Nitrogen replacing oxygen in CaCl2-type TiO₂ [Pnnm, No. 58] (-1.5% (100) epitaxial strain, dopant fraction 1/32) was studied in GGA-PBE, where its net spin moment of the cell equals 1 μB and its largest spin moment on one atom equals 0.545 μB.
Within PW91, iodine replacing tellurium (next to 3 Bi and 3 Sn) in a sheet of SnBiSbTe₄ (1-in-16 replacement) (remark: doubtful) is found to have a net spin moment of the cell of 0.061 μB and a largest spin moment on one atom of 0.003 μB.
Within HSE, a neutral hydrogen interstitial in trigonal Si₃Ge₂Sn [P3m1, No. 156] (biaxially strained by +1% in the (0001) plane (ordered-cell indices), supercell of 24 atoms) (remark: doubtful) is found to have a net spin moment of the cell of 0.499 μB and a largest spin moment on one atom of 0.045 μB.
Ruthenium replacing niobium in R-Nb₂O₅ (x_Ru = 12.5%) was studied in r²SCAN, where its net spin moment of the cell equals 3 μB and its largest spin moment on one atom equals 1.825 μB.
A neutral vacancy on the boron sublattice in cubic B₄SbP₃ [P-43m, No. 215] (32-atom supercell) was studied in GGA-PBE (remark: doubtful), where its net spin moment of the cell equals 0.353 μB and its largest spin moment on one atom equals 0.020 μB.
Hafnium replacing yttrium in M'-YTaO₄ (x_Hf = 25%) was studied in GGA-PBE, where its net spin moment of the cell equals 1 μB and its largest spin moment on one atom equals 0.127 μB.
Antimony replacing selenium (site 3 of 5) in trigonal W₄Se₅Te₃ [P3m1, No. 156] (1-in-15 replacement) was studied in HSE (remark: doubtful), where its net spin moment of the cell equals 0.499 μB and its largest spin moment on one atom equals 0.133 μB.
Within GGA-PBEsol, P substituting for O (1-fold site) in Zn4SnSiO8 [F-43m] (1 in 32) is found to have a net spin moment of the cell of 1 μB and a largest spin moment on one atom of 0.239 μB.